Computed values

With rev-vdW-DF2, we obtain for NiHgO4 (Amm2) a total magnetic moment per atom of 0.0 μ_B/atom.
With HSE06@PBE, we obtain for CdZn3SO3 (Pm) a calculated energy band gap of 1.5 eV.